DFT results

formula	space group	case	method	remark	surface energy γ [J/m^2]	measured
MnP-type PdGe	Pnma	(010) surface, 3.6 Å film	r²SCAN	doubtful: it includes the strain energy of another functional's geometry	0.99	-
orthorhombic TiGeO$_4$	Cmmm, #65	(100) facet, t$_{film}$ = 9.6 Å	r2SCAN+rVV10	-	1.11	-
orthorhombic CoFe	Imma, #74	(001) facet, t$_{film}$ = 4.0 Å	PBE	-	2.18	-
cubic Mn$_3$Ge	Pm$\bar{3}$m, #221	(111) facet, t$_{film}$ = 4.1 Å	PBE	doubtful: it includes the strain energy of another functional's geometry	1.63	-
trigonal MgCdTe$_2$	P3m1, #156	(11$\bar{2}$0) facet, t$_{film}$ = 4.6 Å	PBEsol	-	0.27	-
trigonal B$_6$N$_3$AsP$_2$	P31m, #157	(10$\bar{1}$0) facet, t$_{film}$ = 4.3 Å	LDA	-	0.67	-
trigonal TaMoN$_2$	P$\bar{3}$m1, #164	(10$\bar{1}$0) facet, t$_{film}$ = 10.0 Å	PET-OMAD-S (machine-learned potential)	-	1.94	-
Ru2Al3	I4/mmm	(001) surface, 7.1 Å film	optB86b-vdW	doubtful: it includes the strain energy of another functional's geometry	1.57	-
rhombohedral PtFe	R$\bar{3}$m, #166	(10$\bar{1}$0) facet, t$_{film}$ = 6.3 Å	PBE	-	1.83	-
In2GaAlN4	Cm	(010) surface, 6.7 Å film	AM05	doubtful: it includes the strain energy of another functional's geometry	1.52	-
orthorhombic TaTiSi$_4$	F222, #22	(110) facet, t$_{film}$ = 8.3 Å	PET-OMat-S (machine-learned potential)	-	2.32	-
rhombohedral Al$_2$PAs	R3m, #160	(11$\bar{2}$0) facet, t$_{film}$ = 6.0 Å	PBE+D3(BJ)	doubtful: it includes the strain energy of another functional's geometry	1.07	-
L12 MgAg3	Pm-3m	(111) surface, 4.7 Å film	LDA	doubtful: it includes the strain energy of another functional's geometry	1.09	-
α-quartz GeO2	P3121	(0001) surface, 9.6 Å film	PET-OMAD-S (machine-learned potential)	-	0.66	-
epsilon-Ag$_3$Sn	-	(100) facet, t$_{film}$ = 9.5 Å	PBE+D3	doubtful: it includes the strain energy of another functional's geometry	1.05	-
chalcopyrite AgInSe2	I-42d	(110) surface, 10.9 Å film	PET-OMAD-S+D3(BJ) (machine-learned potential)	-	0.55	-
hexagonal molybdenum monocarbide	P6$_3$/mmc, #194	(10$\bar{1}$0) facet, t$_{film}$ = 12.6 Å	PBE	-	2.15	-
orthorhombic LaAg$_2$	Imma, #74	(110) facet, t$_{film}$ = 6.0 Å	SevenNet-0 (machine-learned potential)	-	0.82	-
Co3NiB2	Fmm2	(110) surface, 7.2 Å film	SevenNet-0 (machine-learned potential)	-	2.09	-
orthorhombic indium monoiodide	Cmcm, #63	(001) facet, t$_{film}$ = 14.1 Å	BLYP	doubtful: it includes the strain energy of another functional's geometry	-0.05	-
cubic VNiSi	F$\bar{4}$3m, #216	(110) facet, t$_{film}$ = 7.8 Å	PBE	-	1.92	-
tetragonal YRu$_2$Si$_2$	I4/mmm, #139	(100) facet, t$_{film}$ = 8.3 Å	WC	doubtful: it includes the strain energy of another functional's geometry	2.44	-
trigonal Au$_2$Cu	P$\bar{3}$m1, #164	(0001) facet, t$_{film}$ = 13.4 Å	PET-MAD-S 1.6 (machine-learned potential)	-	0.68	-
AuAgSn2	P-3m1	(10-10) surface, 7.4 Å film	LDA	-	0.85	-
Y2Ni2SiTe	R3m	(11-20) surface, 8.6 Å film	PET-OMat-S+D3(BJ) (machine-learned potential)	-	1.53	-
orthorhombic Ta$_2$WMo$_2$	Fmmm, #69	(010) facet, t$_{film}$ = 4.6 Å	r²SCAN	doubtful: it includes the strain energy of another functional's geometry	2.89	-
hexagonal InScS$_3$	P6$_3$/mmc, #194	(10$\bar{1}$0) facet, t$_{film}$ = 3.6 Å	PET-OMat-S (machine-learned potential)	-	0.35	-
low quartz (silicon dioxide)	-	(0001) facet, t$_{film}$ = 16.3 Å	PBE+D3(BJ)	doubtful: it includes the strain energy of another functional's geometry	2.33	SiO2 (quartz, P3121): mean surface energy 0.78 J/m² (powder)
BaSeO3	P21/m	(010) surface, 5.6 Å film	PET-OMAD-S (machine-learned potential)	-	0.43	-
PtAu	P-6m2	(11-20) surface, 8.3 Å film	PBEsol	-	1.68	-
orthorhombic aluminium antimonide	Cmcm, #63	(110) facet, t$_{film}$ = 4.2 Å	PBEsol	-	0.36	-
orthorhombic W$_2$MoSi$_6$	C222, #21	(001) facet, t$_{film}$ = 6.6 Å	MACE-MPA-0+D3(BJ) (machine-learned potential)	-	2.55	-